Calculated properties

Q: What does DFT-r2SCAN give for TlPa₂C in R3̄m?
A: The K0 is 86 GPa.

Task: estimate the DFT-r2SCAN result for LaMgP2 in P21/c.
Answer: K0 46 GPa

Task: estimate the r²SCAN+rVV10 result for MoO₂F in P4/mmm.
Answer: K0 186 GPa

Task: estimate the r²SCAN+rVV10 result for SnTl₂Sb₃O₁₂ in P312.
Answer: K0 128 GPa

Q: What does DFT-r2SCAN give for CaBi3Ge3As5O24 in P3?
A: The K0 is 149 GPa.

Task: estimate the DFT-PBEsol result for Sc₃Y in Cmcm.
Answer: K0 51 GPa

Task: estimate the DFT-r2SCAN result for GaPd₂Li in P6₃/mmc.
Answer: K0 95 GPa

Q: What does DFT-r2SCAN give for W5ReC6 in P-62m?
A: The K0 is 412 GPa.